Task: estimate the r2SCAN+U result for Cd2CrF8Li (Cmmm, #65).
Answer: field gradient Vzz (Li) -0.24 ×10²¹ V/m², field gradient's asymmetry (Li) 0.56, quadrupole coupling size (Li) 0.237 MHz, highest NQR line (Li) 0.124 MHz, field gradient Vzz (Cd) -2.74 ×10²¹ V/m² and field gradient's asymmetry (Cd) 0.30

Q: What does r2SCAN meta-GGA give for Ni6SbSe2 (I4mm, #107)?
A: The log moment slope with log volume is 2.95 and the hydrostatic bulk modulus is 132 GPa.

Task: estimate the r2SCAN meta-GGA result for Pt5Sn5Ta4 (I-4, #82).
Answer: electrons per atom (filled shells, Sn 5p) 2.9 and band centre from the valence band top (filled shells, Sn 5p) -2.89 eV

Task: estimate the r2SCAN meta-GGA result for Pd2SbY5 (I4/mcm, #140).
Answer: unscreened plasma energy of free electrons 1.92 eV, least unscreened plasma energy over polarisations 1.86 eV, lowest plasmon 12.92 eV, plasmonic quality −ε1/ε2 at 633 nm 0.33, sunlight absorbed by an opaque piece 46 % and daylight through a 10 nm film 42 %

Task: estimate the r2SCAN+rVV10 shifted to the HSE06 gap result for Cs2N2S (C2/c, #15).
Answer: theoretical onset above band gap 0.24 eV, onset of direct absorption at 10 per μm 2.45 eV, direct absorption at 589 nm 0.00 per μm and efficiency of an ideal solar cell 0.5 μm thick by direct absorption 12.4 %

Q: What does r2SCAN meta-GGA give for BiCd3GaO6 (R3m, #160)?
A: The electrons per atom (filled shells, Ga 4s) is 0.6, the band centre from the valence band top (filled shells, Ga 4s) is -6.22 eV, the electrons per atom (filled shells, Ga 4p) is 0.8, the band centre from the valence band top (filled shells, Ga 4p) is -4.16 eV, the electrons per atom (filled shells, O 2p) is 5.2 and the band centre from the valence band top (filled shells, O 2p) is -3.02 eV.

Task: estimate the r2SCAN meta-GGA result for YMnGa4 (Cmcm).
Answer: volume 18 Å³/atom

Q: What does r2SCAN+rVV10 give for La2PdS3 (C2/c, #15)?
A: The formation energy is -2.0 eV/atom.

Task: estimate the r2SCAN meta-GGA result for Ag2O9Ti4 (C2/m, #12).
Answer: distance to the next valence band 0.01 eV

Task: estimate the r2SCAN meta-GGA result for Rb3NpTi2O8 (P-3m1).
Answer: formation energy -2.9 eV/atom

Q: What does r2SCAN+U give for NbO4V (P2/c, #13)?
A: The quadrupole coupling size (V) is 9.95 MHz and the highest NQR line (V) is 2.13 MHz.

Task: estimate the r2SCAN+rVV10 result for Ag2Ba3S4 (C2/m, #12).
Answer: mean Bader charge (Ag) 0.28 e, mean Bader charge (Ba) 1.45 e and mean Bader charge (S) -1.23 e

Q: What does r2SCAN meta-GGA give for LaNiRhSb2 (P4/nmm, #129)?
A: The electrons per atom (filled shells, Rh 4d) is 8.4, the band centre from the Fermi level (filled shells, Rh 4d) is -2.61 eV, the electrons per atom (filled shells, Sb 5s) is 1.5, the band centre from the Fermi level (filled shells, Sb 5s) is -10.08 eV, the electrons per atom (filled shells, Sb 5p) is 3.4 and the band centre from the Fermi level (filled shells, Sb 5p) is -3.83 eV.

Q: What does r2SCAN+rVV10 give for InScSe3Zn (Cmcm, #63)?
A: The nearest neighbours (Zn–Se) is 2.41 Å, the nearest neighbours (Sc–Se) is 2.73 Å and the nearest neighbours (In–Se) is 3.26 Å.

Task: estimate the r2SCAN meta-GGA result for C5Hf4Nb (I4/m, #87).
Answer: mean Bader charge (Hf) 2.06 e, mean Bader charge (Nb) 1.91 e and mean Bader charge (C) -2.03 e

Task: estimate the r2SCAN meta-GGA result for CaDyH6Re (F-43m, #216).
Answer: volume 10 Å³/atom